First-principles data

crystal	space group	case	theory	mean electron effective mass [m_e]
In₂Ga₄TeS₃Se₂	Cm	[010], [001] shear strain component = +1.5%	rev-vdW-DF2	0.21
Ag₄Ge₂S₄TeSe	Cm	under biaxial strain of +1% in the (001) plane	AM05	0.10
Bi₃SbS₃	P2₁/m	+2% (100) biaxial strain, out-of-plane dimension fixed	PBEsol	0.11
C₇H₈S	P2₁	-	r2SCAN+D3(BJ)	1.42